Within LDA, a neutral tin vacancy (V_{Sn}) in Ca6OSn2 (Fm-3m) (36-atom supercell, referenced to the pure elements) (remark: doubtful: it includes the strain energy of another functional's geometry) is found to have a ΔEf of 3.77 eV.
Within r2SCAN, neutral interstitial carbon (C_{i}) in CClLa2N3 (Cmmm) (28-atom supercell, referenced to the pure elements) is found to have a ΔEf of 2.29 eV.